Simulation summary

Task: estimate the r2SCAN result for Cd substituting for Au in AuCu [R-3m] (1 in 16).
Answer: DOS near EF (about ±0.4 eV) 0.299 states/eV per atom

Q: What does HSEsol give for a neutral missing Nb atom (site 4 of 4) in MoNb7 [P4/mmm, No. 123] (32-atom supercell)?
A: The DOS near EF (about ±0.4 eV) is 1.065 states/eV per atom.

Task: estimate the r2SCAN+SOC result for Ta on the Nb site in Sn5Nb [Pmma, No. 51] (1 of 4 replaced).
Answer: DOS near EF (about ±0.4 eV) 0.430 states/eV per atom

Task: estimate the HSE06 result for Sn on the Al site (3-fold site) in AlBa2 [P-62m, No. 189] (16.7% Sn substitution).
Answer: DOS near EF (about ±0.4 eV) 0.939 states/eV per atom

Task: estimate the HSE06 result for Se substituting for P in Pa3P4 [I-43d] (1 in 16).
Answer: DOS near EF (about ±0.4 eV) 0.788 states/eV per atom

Q: What does PBEsol give for HfTiNi4 [F-43m]?
A: The DOS near EF (about ±0.4 eV) is 1.128 states/eV per atom.

Q: What does optPBE-vdW give for B substituting for C in Si4CGe3 [P3m1] (1 in 4)?
A: The DOS near EF (about ±0.4 eV) is 0.105 states/eV per atom.

Q: What does r2SCAN give for Cd on the Sn site in Sn4Ir4Ca3 [I-42m, No. 121] (1 of 12 replaced)?
A: The DOS near EF (about ±0.4 eV) is 0.455 states/eV per atom.